Calculated properties

heavily doped BP (F-43m) with 1.56% substitution of P by S ([S] = 6.7×10²⁰ cm⁻³), periodic charge-neutral doping, pristine r2SCAN lattice constants, SOC not included
functional: DFT-r2SCAN
remark: the same calculation in HSE06 missed its lab check
calculated change in Eg with doping (host-like valence edge to host-like conduction edge): -0.019 eV